monoclinic (P21/c) ZrO2 with Sc on 6.25% of the cation sites and compensating vacancies on 1.56% of the O sites, clamped to the polar phase's (111) plane at +1% biaxial strain, in its own lowest orientation, one quasi-random Zr30Sc2O63 cell / r²SCAN+rVV10 / mean Z* of Sc 3.92 e / mean Z* of Zr 5.29 e / mean Z* of O -2.65 e